formula  case  functional  remark  ΔEB(Te 3d) relative to the perfect crystal [eV]  initial-state contribution to the Te 3d core-level shift relative to the perfect crystal [eV]  screening contribution to the Te 3d binding-energy shift with respect to the pristine crystal [eV]
CdTe (cadmium telluride)  complex of a Br substitutional on Te and a Cd-site vacancy, charge -1, atom: Te with 3 Cd at 2.77 to 2.79 Å, 2.5 Å from the defect  r2SCAN ΔSCF  such values missed their lab check, which had only other elements  -0.73  -0.74  0.01